First-principles data

Q: What does r²SCAN+rVV10 give for an adsorbed Sn monomer on fully F-capped Si(111) (one F per topmost Si) (remark: this method missed its lab check on metal adatoms; a lower site may have been missed; an idealized termination; one such structure, met by chance)?
A: The E_ads relative to the isolated atom, incorporated or surface-restructured configuration is -1.849 eV.

Task: estimate the r²SCAN+rVV10//rev-vdW-DF2 result for the splitting of surface-bound C2H6 into 2 surface-bound CH3 fragments on aluminum-terminated Ni2Al3(10-11) (remark: not checked against measurements).
Answer: surface reaction energy ΔE, each adsorbate in its own cell -0.96 eV

Q: What does DFT-r2SCAN give for N on C's site next to a vacancy of Si in 4H-SiC (P63mc) (on the hexagonal site of C and the quasi-cubic site of Si, net spin 1 μB at charge -2 and 0 μB at charge -3) (remark: this method missed its lab check)?
A: The (-2/-3) thermodynamic transition level above the valence band edge is 2.34 eV and the (-2/-3) thermodynamic transition level below the conduction band edge is 0.27 eV.

Q: What does DFT-r2SCAN give for an In atom (with a share of the trapped electrons; neighbours O at 2.15, 2.18, 2.20, 2.27 and 2.31 Å; nearest metal Zn at 2.62 Å; 2.53 Å from the defect) at interstitial H (charge -1; as a hydroxyl; nearest metals Ga at 2.4 Å, In at 2.5 Å, Ga at 2.5 Å, Zn at 2.6 Å and Zn at 2.6 Å) in a-InGaZnO (In:Ga:Zn = 5:1:6) (remark: not checked against measurements; a learned potential made the glass; it may ionize in a larger cell; metals trap two of the electrons, and in HSE06 such forms are almost never as stable as charge +1; includes a lasting rearrangement of the glass; without the cell's charged background, about 0.2 eV higher per unit of positive charge; with the core hole its sign may differ)?
A: The initial-state In 1s core-level binding energy shift relative to the In average in the defect-free film is 0.21 eV and the In 1s BE shift (initial state only, same atom, defective minus pristine) is 0.05 eV.